{"compound": "zinc molybdate", "space_group": "P-1, triclinic", "system": "(01-1)-oriented surface, O-terminated, with 2 O beneath", "method": "r²SCAN", "half the trace of the surface stress tensor (tensile positive) [N/m]": 1.5}
{"compound": "Sc₆WO₁₂", "space_group": "R-3, rhombohedral", "system": "(0001)-oriented surface, terminated by 3 O, with 3 O and 3 Sc beneath", "method": "r²SCAN", "half the trace of the surface stress tensor (tensile positive) [N/m]": 3.0}
{"compound": "lanthanum hexaboride", "space_group": "Pm-3m, cubic", "system": "(111)-oriented surface, terminated by 3 B, with La beneath", "method": "r²SCAN", "half the trace of the surface stress tensor (tensile positive) [N/m]": 0.7}
{"compound": "La5Si2P2", "space_group": "Cmce", "system": "(110) surface, ending in half a plane of La over La and Si", "method": "r²SCAN+rVV10", "half the trace of the surface stress tensor (tensile positive) [N/m]": 1.9}
{"compound": "SrMo₆S₈", "space_group": "R-3, rhombohedral", "system": "(01-12)-oriented surface, terminated by a half-occupied layer of S, with Mo beneath", "method": "r²SCAN", "half the trace of the surface stress tensor (tensile positive) [N/m]": 0.6}
{"compound": "wurtzite HgSe", "space_group": "P63mc", "system": "(21-30) surface, ending in HgSe over HgSe", "method": "r²SCAN+rVV10", "half the trace of the surface stress tensor (tensile positive) [N/m]": 0.3}
{"compound": "Gd₃Sn₇", "space_group": "Cmmm, orthorhombic", "system": "(110)-oriented surface, terminated by a half-occupied layer of Sn, with Sn and Gd beneath", "method": "r²SCAN", "half the trace of the surface stress tensor (tensile positive) [N/m]": 1.0}
{"compound": "Tb3Pd7P4", "space_group": "C2/m", "system": "(001) surface, ending in half a plane of Pd over Pd and Tb", "method": "r²SCAN", "half the trace of the surface stress tensor (tensile positive) [N/m]": 0.2}